Computed values

compound & case & method & mean Bader charge of Tb [e] & mean Bader charge of Hf [e] & mean Bader charge of O [e] \\
\hline
terbium-doped o-HfO$_2$ (Pbcn), dopant content 6.25% of cation sites, compensating oxygen-vacancy content 1.56% of oxygen sites & fully relaxed, single Hf$_{30}$Tb$_2$O$_{63}$ SQS & r²SCAN+rVV10 & 2.21 & 2.73 & -1.37 \\